First-principles data

HfZr2Rh2NiAl3 [Amm2]; MACE-MPA-0 (machine-learned potential); formation energy -0.8 eV/atom
Sc2Co3CuAu3 [Cm]; PBEsol; formation energy -0.4 eV/atom
Li2SrAg2P2 [R-3m]; PET-MAD-S 1.6 (machine-learned potential); formation energy -0.7 eV/atom
Ag5Sn [Cmmm]; HSE06 (remark: doubtful: it includes the strain energy of another functional's geometry); formation energy 0.0 eV/atom
CaSn2Te3 [P-3m1]; r2SCAN+SOC (remark: doubtful: it includes the strain energy of another functional's geometry); formation energy -0.8 eV/atom
YNi2Al2 [I4/mmm]; PBEsol; formation energy -0.6 eV/atom
AlSiP3 [Pnma]; HSE06; formation energy -0.4 eV/atom
SrCdAsI [R-3m], sheet, 1L; r2SCAN+D4; formation energy -1.3 eV/atom
SrCuSF [P4/nmm]; r2SCAN; formation energy -2.3 eV/atom
La2Mn4RhB4 [Fmmm]; MACE-MPA-0 (machine-learned potential); formation energy -0.3 eV/atom
Hf2TiIrO8 [Cmm2]; SevenNet-0 (machine-learned potential); formation energy -2.7 eV/atom
Ru5Ir4 [I4/mmm]; PBEsol; formation energy 0.0 eV/atom
U3Fe2PtGa3 [P-6]; PBEsol (remark: doubtful); formation energy -0.3 eV/atom
La5TlSe4 [I4/m]; BLYP (remark: doubtful: it includes the strain energy of another functional's geometry); formation energy -1.7 eV/atom
CaBiO3 [P21/c]; TM (remark: doubtful: it includes the strain energy of another functional's geometry); formation energy -2.0 eV/atom
NiRu3Co4Si3Ge [Pm]; HSE06; formation energy -0.2 eV/atom
InRhCu10 [Cm]; WC (remark: doubtful: it includes the strain energy of another functional's geometry); formation energy 0.0 eV/atom
Ti3Zn2Ga [P4/mmm]; r2SCAN+SOC; formation energy -0.3 eV/atom
PtAg3 [P-6m2]; HSE06 (remark: doubtful: it includes the strain energy of another functional's geometry); formation energy 0.0 eV/atom
In5P2Sb3 [Immm]; r2SCAN+SOC (remark: doubtful: it includes the strain energy of another functional's geometry); formation energy 0.0 eV/atom
In2Al2PSb3 [Cm]; PBEsol; formation energy -0.1 eV/atom
ScAsTe [P4/nmm]; LDA (remark: doubtful: it includes the strain energy of another functional's geometry); formation energy -1.1 eV/atom
LaNiSiN [P4/nmm]; PBEsol; formation energy -1.2 eV/atom
Y2Sc3SiTe5 [C2/m]; BEEF-vdW (remark: doubtful: it includes the strain energy of another functional's geometry); formation energy -1.2 eV/atom